Simulation summary

formula, space group, case, functional, result
Ni₂Si₃, "P6₃/mmc, hexagonal", -, PBEsol+DMFT, largest screened d-shell local moment in the paramagnetic phase 0.020 μ_B; max. d-shell μ_inst 0.970 μ_B; quasiparticle mass enhancement 1.075
RhAl₃S₆, "R-3, rhombohedral", "+1.6% [0001] uniaxial strain, lateral dimensions fixed", DFT (PBEsol), "strain-induced change in total energy 1.656 meV per atom; σ (uniaxial, tension positive) 1.935 GPa"
Sn₃Pt₂S₈Se₂, "P3m1, trigonal", -, rVV10, K_0 42 GPa
Pt₂B, "P6₃/mmc, hexagonal", -, PET-OMat-S (machine-learned potential), lowest Γ-point phonon frequency excluding acoustic modes (imaginary reported as negative) 20.94 1/cm